DFT results

- amorphous indium gallium oxide with an atomic In:Ga ratio of 1:5, O atom (bonded to 1 In and 2 Ga; 2.44 Å from the defect) at interstitial H (charge +1; as a hydroxyl; nearest metals Ga at 2.4 Å, Ga at 2.6 Å, Ga at 2.9 Å, Ga at 2.9 Å and In at 3.1 Å): r²SCAN (remark: such values missed their lab check; a learned potential made the glass; includes a lasting rearrangement of the glass) ¹⁷O quadrupole coupling C_Q (eQV_zz/h) 4.55 MHz, quadrupolar asymmetry parameter η_Q 0.42
- amorphous gallium zinc oxide with an atomic Ga:Zn ratio of 1:2, O atom (bonded to 1 Ga and 3 Zn; 3.72 Å from the defect) at an O vacancy (charge +2; the missing O was bonded to 1 Ga and 2 Zn; nearest metals Zn at 1.8 Å, Ga at 1.9 Å, Zn at 2.2 Å, Ga at 3.1 Å and Zn at 3.4 Å): LAK on r²SCAN geometries (remark: such values missed their lab check; a learned potential made the glass; includes a lasting rearrangement of the glass) ¹⁷O quadrupole coupling C_Q (eQV_zz/h) 2.51 MHz
- amorphous In-Ga-Zn oxide (In:Ga:Zn = 2:1:3), O atom (bonded to 3 Zn; to 4 Zn without the defect; 1.66 Å from the defect) at interstitial H (charge -1; as a hydroxyl; nearest metals Zn at 2.3 Å, Zn at 2.3 Å, Zn at 2.5 Å, Zn at 2.6 Å and Zn at 2.8 Å): HSE06 on r²SCAN geometries (remark: such values missed their lab check; a learned potential made the glass; metals trap two of the electrons, and in HSE06 such forms are almost never as stable as charge +1; includes a lasting rearrangement of the glass) ¹⁷O quadrupole coupling C_Q (eQV_zz/h) 3.81 MHz
- non-crystalline In–Ga–Zn oxide with [In]:[Ga]:[Zn] = 1:4:1, O atom (bonded to 2 In and 1 Ga at 1.86 to 2.10 Å), defect-free quenched configuration #8: LAK on r²SCAN geometries (remark: such values missed their lab check; a learned potential made the glass) ¹⁷O quadrupole coupling C_Q (eQV_zz/h) 6.06 MHz